Calculated properties

| compound | space group | theory | width of hyperbolic range [eV] | mean interband ε2 from 800 to 2500 nm |
|---|---|---|---|---|
| intermetallic Sr₂Au₄In₃Al | P4̄m2 | r²SCAN | 0.00 | 38 |
| intermetallic Ir₃PdSn₄ | P2/m | r²SCAN | 0.00 | 21 |